SiSbAsO7 (P63) was studied in HSEsol (remark: doubtful: it includes the strain energy of another functional's geometry), where its mixing energy relative to SiSb2O7 and SiAs2O7 in the P63/m structure equals 16.87 meV per atom.